First-principles data

Q: What does PBEsol at r2SCAN's lattice give for the C(i) defect in wurtzite AlN (space group #186) (charge -2, Cs symmetry, local vibrational mode: the 2nd highest of 2) (remark: may lie within the host's longitudinal optical band)?
A: The harmonic vibrational wavenumber is 893 cm-1.

Task: estimate the rev-vdW-DF2 with HSE06 band edges result for interstitial Mn in h-BN (space group P63/mmc) (with the pure elements as reservoirs) (remark: a lower state may be missing; not checked against measurements).
Answer: E_form (E_F at midgap) 3.80 eV and favoured charge state with the Fermi energy at the middle of the band gap 1 e

Task: estimate the r2SCAN+rVV10 result for H2O2 adsorbed on hydroxylated wurtzite ZnO(10-10), with 3.0 terminal OH, 3.0 bridging OH and 3.0 H2O per nm² (coverage 0.75 per nm², intact) (remark: not checked against measurements).
Answer: adsorption energy, defined as E(adsorbate/surface) − E(surface) − E(free adsorbate) -0.91 eV

Task: estimate the r2SCAN ΔSCF result for an O atom (bonded to 2 Hf at 1.97 to 2.01 Å and 1 Ti at 2.04 Å; 2.0 Å into the amorphous HfO2 from the electrode's outer plane) in a stack of HfO2/SiO2 (both amorphous) between (001)-oriented TiN electrodes with O added at an areal density of 1.7 nm⁻² (remark: atoms' shifts narrowly missed their lab check; one small model of the interface; the oxide's binding energies are probably too high).
Answer: O 1s core-electron binding energy (CEBE) from the Fermi level, with one-line calibration to experiment 530.84 eV

Task: estimate the DD-PBE0 on HSE06 geometries result for the V(Si) defect in 4H-SiC (space group #186) (4H polytype, charge -1, spin 3/2, on the hexagonal site of Si, about C3v symmetry, nucleus: Si with 4 C at 1.88 to 1.89 Å, 4.74 Å from the atom with the most spin, mean of 3 alike) (remark: the isotropic part lacks core polarization).
Answer: isotropic HFCC of ²⁹Si 0.56 MHz and b(²⁹Si) (A∥ = a + 2b) -0.06 MHz

Task: estimate the LAK on r2SCAN geometries result for a Zn atom (bonded to 3 O at 1.86 to 1.97 Å) in a-InGaZnO4 at a low density of 5.24 g/cm³ (defect-free, melt-quenched sample 8) (remark: such values missed their lab check; a learned potential made the glass).
Answer: ⁶⁷Zn quadrupole coupling constant (C_Q) 53.8 MHz

Q: What does PBEsol on rescaled r2SCAN geometries give for a free-standing 0.45 nm diameter [0001] nanowire of Pd2Si (space group P-62m) (4 atoms per repeat, as Pd2Si2, 300 K, current along the wire) (remark: not checked against measurements; partly reconstructed from the ideal cut; gapped, so only thermal carriers conduct and the value is very unsure)?
A: The ballistic conductance is 0.0012 G₀, the ballistic conductance per unit area is 0.0006 ×10¹⁵ S/m², the ballistic conductance per area normalized to the bulk value is 0.0012 and the bulk-normalized conductivity (CRTA, same τ as bulk) is 0.0002.

Task: estimate the a collision-limit estimate on r2SCAN-D4//PBE0-D3(BJ) result for the gas-phase reaction GeCl3(OSiMe3) → GeCl3 + OSiMe3 (remark: not checked against measurements).
Answer: upper-bound log10 k(p→∞) at 200 °C, with k in s⁻¹ -24.6, upper-bound log10 k(p→∞) at 300 °C, with k in s⁻¹ -16.8 and upper-bound log10 k(p→∞) at 400 °C, with k in s⁻¹ -11.3

Q: What does PBEsol ΔSCF on r2SCAN+rVV10 geometries give for an O atom (bonded to O and Si of the surface) of adsorbed atomic O on SiO2 (amorphous, 4.1 surface OH per nm²) (at a coverage of 0.69/nm²) (remark: not checked against measurements; one small patch, and a learned potential made the glass; the surface is metastable, as it has a lower form; a bond of the surface opens; less sure, as electrons probably drifted into a level that the hole pulls down)?
A: The ΔBE(O 1s) vs. gas-phase H2O (reference O bonded to 2 H) is -0.60 eV.

Task: estimate the optB88-vdW//rev-vdW-DF2 result for the decomposition of adsorbed SiH2I2 to adsorbed SiH2I and adsorbed I on silicon-terminated tetragonal MoSi2(112) with 16.9 extra silicon atoms preadsorbed per square nanometer (surface cell area 1.24 nm²) (remark: not checked against measurements; the surface itself rearranges; the layer rearranges into a lower form than its reference; the layer has a lower arrangement that the search missed).
Answer: Δ_rE for separately adsorbed species -1.41 eV

Q: What does rev-vdW-DF2 on r2SCAN+rVV10 geometries give for Ni adatom on free-standing 1H-phase MoS2 monolayer under 6% biaxial tension with a top-face and a bottom-face S vacancy placed as close as possible (remark: the same calculation in r2SCAN+rVV10 missed its lab check)?
A: The binding energy at the most stable site, relative to the free atom (positive = bound) is 5.02 eV and the relative energy of the deepest site (zero: adatom on pristine sheet) is -1.33 eV.

Q: What does DFT-PBEsol give for a rutile-type TiO2–ZrO2 superlattice with (100) interfaces (alternating 3 and 1 cation layers, zero stress, space group P2, axes of the ideal rutile cell) (remark: the same calculation in PBEsol on the r2SCAN+rVV10 structure missed its lab check)?
A: The aa component of the electronic dielectric tensor is 6.48, the ε^∞_bb is 6.54 and the clamped-ion dielectric constant in the c direction is 7.11.